DFT results

Within HSE06-D3(BJ)//r2SCAN+rVV10 with a ωB97M-V cluster correction, the reaction Si-H* + ZrCl4 → Si-ZrCl3* + HCl (ligand exchange on a hydrogen-ended surface) on Si(111):H (one H per top-layer Si) (1.15 nm² supercell) (remark: not checked against measurements) is found to have an adsorption energy prior to reaction (negative values indicate binding) of -0.54 eV, an overall reaction energy ΔE (isolated reactants → isolated products) of 1.27 eV, a reaction energy ΔEr before product desorption, referenced to the separated reactants of 1.11 eV and an energy required to desorb the gaseous product of 0.16 eV.

The etch step (*O)2SiF2 + H2O(g) → (*O)SiF2(OH) + *OH (H2O breaking the Si-O back bond) on amorphous SiO2 with an OH coverage of 4.1 nm⁻² (starting geometry around one Si atom: Si-F bonds of 1.58 and 1.58 Å, Si-O bonds of 1.59 and 1.61 Å, in a cell of 1.45 nm²) was studied in rev-vdW-DF2//r2SCAN+rVV10 (remark: not checked against measurements; one patch of a glass that a learned potential made; one site of one small amorphous model; the reference surface relaxed to a lower form; the surface is metastable, as it has a lower form), where its pre-reaction adsorption energy, negative for a bound state equals -0.35 eV, its reaction energy relative to the separated reactants equals -0.21 eV and its best-site reaction energy, ΔEr, with the separated reactants as the zero of energy equals -0.44 eV.

The etch step (*Ge)2(*GeCl)SiCl + HCl(g) → (*Ge)2SiCl2 + *GeHCl (HCl breaking the Si-Ge dimer bond) on Si0.5Ge0.5(100)-(2×1), with one Cl on each dimer atom (at the Si that starts bonded to Cl at 2.04, Ge at 2.38, Ge at 2.39 and Ge at 2.46 Å, whose 2.46 Å bond breaks, 1.22 nm² cell) was studied in r2SCAN+rVV10 (remark: not checked against measurements; one random arrangement of the alloy), where its pre-reaction adsorption energy (negative = favorable) equals -0.17 eV and its product energy relative to the separated reactants equals -0.13 eV.